Calculated properties

formula, system, method, quadrupole coupling constant e²qQ/h of ⁷⁵As [MHz], η_EFG, spin density integrated over the atom's Voronoi cell [electrons], Ns↑ − Ns↓ in the atom's PAW sphere [electrons], site-projected net spin of p character (PAW sphere) [electrons], d-orbital spin population in the atom's PAW sphere [electrons]
zinc-blende gallium arsenide, "point defect Ti(Ga), charge -1, spin 1, about Td symmetry, nucleus: As with 3 Ga at 2.42 to 2.43 Å and 1 Ti at 2.54 Å, 2.54 Å from the atom with the most spin, mean of 4 alike", DFT-HSE06, -124, 0.00, 0.014, -0.004, -0.020, 0.007